Computed values

compound; symmetry; case; method; remark; result
Mn substituting for Si at the Σ11 (113)[1-10] symmetric tilt grain boundary in fluorite CoSi2; -; 2.13 solute atoms per nm²; LDA + Landauer transport; "the same calculation in r2SCAN missed its lab check on pure metals' clean boundaries; what a magnetic solute adds depends strongly on the functional; may not be converged"; "added area-specific resistance vs. the undoped boundary -0.37 fΩ m²; area-normalized resistance 1.48 fΩ m²; average reflection probability R 54.6 %; Landauer conductance per unit area 0.3687 ×10¹⁵ S/m²"
5-layer stack of WSe2 in AbA BcB CbC BcB CaC stacking; -; stacking sequence read from the bottom up, capital letters denote anions; rev-vdW-DF2; not checked against measurements; "VB edge position relative to E_vac on the upper side -5.144 eV; E_CBM − E_vac (top side) -4.105 eV"
HCOO on F-precovered Mo(110) (10.7 F/nm²); -; surface cell area 1.12 nm²; optB88-vdW//rev-vdW-DF2; "the same calculation in rev-vdW-DF2 missed its lab check on clean surfaces; the layer rearranges into a higher form than its reference, and a lower one may exist; the layer has a lower arrangement that the search missed"; "E_form (ref. H2O(g), CH4(g), H2(g)) 0.03 eV; ΔΔE_ads vs. clean surface (positive = weaker binding) 0.29 eV"
Mg-doped GaN (P63mc, 6.25% of Ga sites substituted, 2.7×10²¹ cm⁻³); -; periodic dopants in the neutral charge state, lattice vectors of the r2SCAN-relaxed undoped host, spin-orbit effects omitted; HSE06 on r²SCAN geometries; this method missed its lab check; theoretical change in the gap between the host-like VBM and CBM on doping -0.051 eV
formation of [ZrF5(H2O)]⁻ from [ZrF4(H2O)4] and F⁻ in aqueous solution with release of 3 H2O; -; -; LC-ωPBE-D3(BJ)/SMD//B3LYP-D4 with no outer waters; "the same calculation in ωB97M-V/SMD missed its lab check; the method's mean absolute error on like measurements is 8.8 log units"; log₁₀ K_bind (25 °C) 24.5
reaction IrO(Cp)* → Ir(Cp)* + O* on Ir(211); -; -; rev-vdW-DF2; this method puts whole depositions too far uphill; ΔE of reaction with adsorbates at infinite separation -0.88 eV
anatase TiO2; -; chromium on the titanium site (Cr_Ti); DFT-HSE06; this charge state isn't settled; "nearest-neighbor Cr-O distance (charge state -1) 1.97 Å; off-center displacement of Cr (charge state -1) 0.01 Å"
gas-phase reaction HfF4(AsH3) → HfF4 + AsH3; -; -; r²SCAN-D4//PBE0-D3(BJ); not checked against measurements; BDE at 298 K 29.0 kJ/mol
the reaction Al(CH2CHCH2)(CH3)* → Al(CH3)* + CH2CHCH2* on Al/Ni-terminated NiAl(110); -; -; RPBE//rev-vdW-DF2; this method puts whole depositions too far uphill; ΔE of reaction with adsorbates at infinite separation 0.08 eV
polar orthorhombic (Pca21) Hf0.5Zr0.5O2 with Y on 6.25% of the cation sites and compensating vacancies on 1.56% of the O sites; -; (001) film at -1% biaxial strain, one quasi-random Hf15Zr15Y2O63 cell, uniform polarization reversal through the tetragonal structure; DFT-r2SCAN; not checked against measurements; "energy barrier to polarisation reversal, ΔE_b 46.1 meV per formula unit; reaction energy of polarization switching, E_final − E_initial, without dopant rearrangement 17.2 meV per formula unit; ferroelectric polarization P_s along c, half of the total reversal 2P_s 50.0 μC/cm²"
bare (001) surface of monoclinic HfO2; -; "O atom (bonded to H and C, and to 2 Hf of the surface; donating an H bond to O) of intact adsorbed MeOH, areal coverage of 0.95 per square nanometer"; HSE06 ΔSCF on r²SCAN+rVV10 geometries; "not checked against measurements; the surface is metastable, as it has a lower form; at best metastable, as a reacted form is lower"; O 1s core-electron binding energy shift (ΔCEBE) relative to O bonded to H and C in an isolated methanol molecule 0.31 eV
BHCl on the (211) surface of rhodium; -; -; RPBE//rev-vdW-DF2; "the same calculation in rev-vdW-DF2 missed its lab check; some starts fell apart, so it may be short-lived"; E_form (ref. BH3(g), HCl(g), H2(g)) -2.36 eV
N occupying the oxygen site in amorphous 2:1:1 In-Ga-Zn oxide; -; O site with d(O–Zn) = 1.98 Å and d(O–In) = 2.07, 2.15, 2.28 Å in the defect-free cell, ε_F at CBM, μ = ½E(N2) and ½E(O2); HISS; "a learned potential made the glass; not checked against measurements, and a related check on crystals missed; one site in one model"; "E^f (q = +1) 5.91 eV; E^f (q = -1) 3.91 eV"
CH2C(C)C(C)CHCHC(a) → CH2C(C)CCHCHC(a) + C(a) on the ruthenium (0001) surface; -; -; rev-vdW-DF2; this method missed its lab check; intrinsic activation energy of the surface step, from the adsorbed reactant 1.32 eV
TiN(111), with a full layer of O in the places of the next N, and H on one O in three versus amorphous SiO2 with 4.1 OH per nm²; -; "initial uptake of tricarbonyl(trimethylenemethane)ruthenium after the inhibitor butylphosphonic acid (100 Pa; a full layer wherever it stays), precursor at 10 Pa"; transition-state theory on rev-vdW-DF2//r²SCAN+rVV10 (no better than guessing on published processes); "this method missed its lab check on sticking probabilities; first steps on ideal surfaces, not a film's selectivity; one patch of a glass that a learned potential made; the reference surface relaxed to a lower form; the slab has a lower form; this approach missed its lab check on selectivity; uptake on SiO2 may be too high; uptake on oxidised TiN is rough"; "log10 of the uptake rate ratio, surface-oxidized TiN versus SiO2, 150 °C 6.2; log10 of the uptake rate ratio, surface-oxidized TiN versus SiO2, 250 °C 4.9"
cubic CaF2; Fm-3m, cubic; CaF2 prototype, tensile axis ∥ [110], all other σ_ij = 0; DFT-PBEsol; past the first instability in r2SCAN; "true stress in tension at 27.5% strain 11.5 GPa; true stress in tension at 30% strain 11.3 GPa"
interstitial O in loosely packed, low-density amorphous InGaZnO4 (5.24 g/cm³); -; peroxide site, bond lengths at q = 0: O(1)–Ga 1.94 Å, O(1)–Ga 1.97 Å, O(2)–Zn 1.97 Å, O(2)–In 2.34 Å; DFT-HSE06; "a learned potential made the glass; not checked against measurements, and a related check on crystals missed; one site in one model; includes a lasting rearrangement of the glass"; (2-/0) charge transition level above the VBM 1.77 eV
bare C54-TiSi2(001); -; "F atom (bonded to W, and to Ti of the surface; F-W 2.15 Å, F-surface Ti 1.94 Å) of intact adsorbed WF6, coverage 0.64 per nm²"; RPBE ΔSCF on r²SCAN+rVV10 geometries; "not checked against measurements; the thin slab distorts; the surface is metastable, as it has a lower form; at best metastable, as a reacted form is lower"; F 1s CLS vs. W-bonded F in gas-phase WF6 (WF of the adsorbate-free surface added) -4.97 eV
4H-SiC; -; pair made of vanadium on the silicon site and an interstitial hydrogen atom, 4H polytype, charge +2, C3v symmetry, atom: the defect's H, with 1 C and 1 V as neighbours; DFT-r2SCAN; further local modes may be missing; "largest wavenumber from the one-atom partial Hessian (rest of the lattice frozen) 3042 cm^-1; Einstein wavenumber along the intermediate principal axis (all other atoms fixed) 560 cm^-1; single-atom vibrational frequency in the softest direction with all other atoms frozen 549 cm^-1"
amorphous SiO2 with one OH group to six Si (modelled as Si36O75H6); -; one CH4 molecule, at one cell's lowest site, centred 3.14 Å from the nearest atom of the undisturbed glass, closest contact H to O 2.69 Å; r²SCAN+rVV10; "not checked against measurements; the glass is a bond-switching model"; "energy of solution from the gas phase (negative if energetically favourable) -0.31 eV; zero-point correction to the dissolution energy 0.04 eV"
diamond cubic Si; Fd-3m, cubic; arsenic–nitrogen complex (As_Si–N_i), charge +1, spin 1/2, about C1 symmetry, nucleus: Si with 4 Si at 2.33 to 2.36 Å, 3.72 Å from the atom with the most spin, the lower in isotropic coupling's size of 2 such; DFT-HSE06; this charge is never the stable one; "spin-up minus spin-down electron count in the atom's Voronoi cell 0.030 electrons; s-orbital spin population in the atom's PAW sphere 0.003 electrons; integrated p spin density inside the atomic PAW sphere 0.009 electrons; d-orbital spin population in the atom's PAW sphere 0.001 electrons"
Si3Ge:As (P-4m2, 4.17% of Si sites, [As] = 1.5×10²¹ cm⁻³); -; ordered alloy, periodic array of neutral dopants, site beside 2 Si and 2 Ge, at the undoped r2SCAN lattice, site symmetry mm2, no spin-orbit coupling; TASK on r²SCAN geometries; "not checked against measurements; another form is close in energy, and other methods may prefer it"; "energy of the conduction valley at 0.33 of the way from Γ to Z relative to the band edge (undoped host) 0.254 eV; change on doping in the energy of the conduction valley at 0.33 of the way from Γ to Z relative to the band edge -0.042 eV"
Sm-substituted m-phase Hf0.5Zr0.5O2 (P21/c) with a Sm cation fraction of 12.5% and a compensating O-vacancy fraction of 3.12%; -; cell and ions relaxed to zero stress, single Hf14Zr14Sm4O62 SQS cell; DFT-r2SCAN; not checked against measurements; orientationally averaged ε_∞ 4.60
an N dangling bond (backed by three Ga) near the interface of Si3N4 on the polar faces of GaN; -; 1.1 Å into the GaN from interface 2, the N face, (000-1), of GaN against Si3N4; HISS; "one site in one model; shallow levels aren't counted"; "stable charge state at the VBM of GaN 0.00 e; equilibrium charge state with E_F at the conduction band edge of GaN -1 e"